compound & system & theory & remark & shortest distance from the molecule's O to the surface's Ru [angstrom] & maximum adsorption-induced O–H bond stretching in the molecule [%] & net charge of the adsorbed molecule by Bader charge analysis [e] \\
\hline
clean Ru(0001) & methanesulfonic acid adsorbed, 1.01 nm² cell & r2SCAN+rVV10 & a lower, reacted state exists & 2.29 & 6 & -0.06 \\